Simulation summary

K2SiF6:Mn⁴⁺ at 8 GPa
functional: embedded-cluster CASCI(3,5) on r2SCAN orbitals
E(²E): 1.791 eV
energy difference between the ⁴T_2 absorption and emission maxima: 0.366 eV
luminescence photon energy ħω_em: 1.791 eV

Cs2KGaF6:Cr³⁺ at 4.5 GPa
functional: our DFT code and PySCF (periodic CASCI)
E(²E): 1.953 eV
vertical ⁴A_2 → ⁴T_2 transition energy: 1.938 eV
luminescence photon energy ħω_em: 1.513 eV

K2NaGaF6:Cr³⁺
functional: our DFT code and PySCF (periodic CASCI)
E(²E): 1.959 eV
energy difference between the ⁴T_2 absorption and emission maxima: 0.386 eV
luminescence photon energy ħω_em: 1.467 eV

Cr³⁺:Rb2NaAlF6 (p = 8 GPa)
functional: embedded-cluster CASCI(3,5) on r2SCAN orbitals
E(²E): 1.962 eV
energy difference between the ⁴T_2 absorption and emission maxima: 0.307 eV
luminescence photon energy ħω_em: 1.626 eV

Cr³⁺:Cs2KInF6 (p = 7 GPa)
functional: our DFT code and PySCF (periodic CASCI)
E(²E): 1.954 eV
energy difference between the ⁴T_2 absorption and emission maxima: 0.448 eV
luminescence photon energy ħω_em: 1.453 eV

Cr³⁺:K2LiAlF6 (p = 8 GPa)
functional: embedded-cluster CASCI(3,5) on r2SCAN orbitals
E(²E): 1.947 eV
energy difference between the ⁴T_2 absorption and emission maxima: 0.325 eV
luminescence photon energy ħω_em: 1.669 eV

Cr³⁺:K2LiGaF6 (p = 7 GPa)
functional: embedded-cluster CASCI(3,5) on r2SCAN orbitals
E(²E): 1.948 eV
vertical ⁴A_2 → ⁴T_2 transition energy: 1.934 eV
energy difference between the ⁴T_2 absorption and emission maxima: 0.331 eV
luminescence photon energy ħω_em: 1.603 eV

Cr³⁺:Cs2NaInCl6 (p = 5 GPa)
functional: our DFT code and PySCF (periodic CASCI)
E(²E): 1.652 eV
energy difference between the ⁴T_2 absorption and emission maxima: 0.326 eV
luminescence photon energy ħω_em: 1.198 eV

Cs2SiF6 doped with tetravalent manganese and held at 7 GPa
functional: VASP and PySCF (embedded CASSCF)
E(²E): 2.641 eV
energy difference between the ⁴T_2 absorption and emission maxima: 0.374 eV
luminescence photon energy ħω_em: 2.308 eV

Rb2GeF6:Mn⁴⁺ at 7 GPa
functional: embedded-cluster CASCI(3,5) on r2SCAN orbitals
E(²E): 1.821 eV
energy difference between the ⁴T_2 absorption and emission maxima: 0.384 eV
luminescence photon energy ħω_em: 1.821 eV

Cr³⁺:Cs2LiInF6 (p = 4 GPa)
functional: our DFT code and PySCF (periodic CASCI)
E(²E): 1.927 eV
energy difference between the ⁴T_2 absorption and emission maxima: 0.522 eV
luminescence photon energy ħω_em: 1.360 eV

Cs2NaInBr6:Cr³⁺ at 1.5 GPa
functional: embedded-cluster CASCI(3,5) on r2SCAN orbitals
E(²E): 1.675 eV
energy difference between the ⁴T_2 absorption and emission maxima: 0.272 eV
luminescence photon energy ħω_em: 0.9641 eV